DFT results

1. Al2TiO5 (P-1): G₀W₀@r²SCAN calculated G₀W₀ gap 5.99 eV
2. Hf2Si3(118) (I-4m2): r²SCAN+rVV10 WF 4.6 eV
3. Hg2CoMoO6 (P1): r²SCAN+U total magnetic moment per atom 0.0 μB/atom
4. Th3N4 (I-43d): hybrid DFT (HSE06) total magnetic moment per atom 0.0 μB/atom